First-principles data

At the r²SCAN level, Ba2Rh4InSn in P-3m1 shows a G-modulus of 26.0 GPa, a Young's modulus of elasticity of 69.4 GPa, a Poisson ratio (ν) of 0.34, a ρ_calc of 7.46 g cm⁻³, a bulk modulus (K) of 64.1 GPa and a universal anisotropic index of 3.5.

At the r²SCAN+rVV10 level, La₂Ni₂Te in P6̄m2 shows an interband imaginary permittivity ε″ at 0.5 eV of 8.4, an interband imaginary permittivity ε″ at 0.75 eV of 8.2, an interband imaginary permittivity ε″ at 1 eV of 14, an interband imaginary permittivity ε″ at 1.25 eV of 25, an interband imaginary permittivity ε″ at 1.5 eV of 24 and an interband imaginary permittivity ε″ at 2 eV of 13.

According to r²SCAN, Mn5Ge in Cmmm has a Mn 3d projected DOS at the Fermi level (states/eV per Mn atom) of 0.60, a Ge 4s projected DOS at the Fermi level (states/eV per Ge atom) of 0.028 and a Ge 4p projected DOS at the Fermi level (states/eV per Ge atom) of 0.28.

At the r²SCAN level, Pd₅AgZn₄ in P4/mmm shows a color coordinate L* of 81, a CIE 1976 a* coordinate of 3, a yellowness (b*) of 7 and a CIE 1976 a,b chroma of 8.